Computed values

Task: estimate the one-shot HSE06 on r2SCAN+rVV10 orbitals and geometries result for a wurtzite GaN (0001) slab model (space group P63mc, 7 cation layers, no substrate) (2×2 supercell, 3 OH⁻ added on the face P points toward and 3 H⁺ on the opposite face, 1 substitutional In_Ga per 35 Å² in the middle layers) (remark: not checked against measurements).
Answer: solution energy (taking up wurtzite InN and giving off wurtzite GaN) 0.522 eV per In